With PBE, we obtain for gamma-KNO₃ a CBM effective mass of 2.60 m_e.
Calculations on wurtzite CdS (space group #186) (+2% uniaxial strain along [11-20]) with PW91 yield a calculated minimum direct band gap of 1.151 eV. When unstrained CdS (P63mc) is measured, the band gap is 2.4 eV (295 K).
Calculations on Ag4 Al1 O6 V1 (space group #22) with LDA yield a calculated minimum direct band gap of 0.182 eV.
With PBE, we obtain for B3 La1 O6 (space group #5) a lowest ω_opt(Γ) (< 0 if imaginary) of 79.75 cm⁻¹.
Calculations on C1 Si3 (space group #166) with MACE-MPA-0 (machine-learned potential) yield a second-order elastic constant C44 of 21.93 GPa, a Hill-averaged Poisson ratio of 0.328 and a Vickers hardness predicted by an empirical model of 5.182 GPa.
With PBEsol, we obtain for As3 Bi1 Ni4 (space group #25) a density of states within about 0.2 eV of the Fermi energy of 0.643 states/eV per atom.
With PET-OMAD-S (machine-learned potential), we obtain for Ir2 Pd1 (space group #139) (-1% uniaxial strain along [001]) an atomic volume of 14.2 A^3/atom.
With PBE, we obtain for MgZn2S2Se (space group P3m1) a lattice parameter a of 3.975 Å, a cell parameter along the c axis of 9.758 Å, a density of 3.708 g/cc, an average distance from each atom to its closest neighbor of 2.389 Å, a smallest first-neighbour distance of selenium of 2.461 Å and a maximum first-shell Se–neighbour separation r_max of 2.600 Å.
Calculations on B8 Cr1 Fe1 (space group #12) with PET-OMat-S (machine-learned potential) yield a bulk elastic modulus of 267 GPa.
With PET-OMat-S (machine-learned potential), we obtain for 3C-SiC (space group F-43m) (-0.5% biaxial strain in the (111) plane) a lowest ω_opt(Γ) (< 0 if imaginary) of 783.2 cm⁻¹.
With SCAN, we obtain for Al1 Bi1 Fe2 O6 (space group #146) a calculated band-gap energy of 1.27 eV.
Calculations on Fe3 Ni5 Pt2 (space group #12) (+4.5% biaxial strain in the (001) plane, other dimensions held) with PBE yield a density of states within about 0.2 eV of the Fermi energy of 1.257 states/eV per atom, an electron spin polarization in an energy window around EF of -70.48 %, a largest single-site spin moment (m_max) of 2.977 μB, a total energy per atom referenced to zero strain of 57.40 meV per atom and a mean in-plane stress σ∥ (positive = tensile) of 14.98 GPa.
With PBE, we obtain for Cr4 Fe8 Y1 (space group #139) a lattice parameter a of 8.300 Å and a cell parameter along the c axis of 4.694 Å.
Calculations on N6 Sc5 V1 (space group #164) with PBEsol yield an atomic volume of 10.6 A^3/atom.
With PBE0, we obtain for Al1 H1 O2 (space group #59) a calculated minimum direct band gap of 7.613 eV.
Calculations on As1 Bi1 Se2 Te1 (space group #160) with PBE+D3(BJ) yield an atomic volume of 26.6 A^3/atom.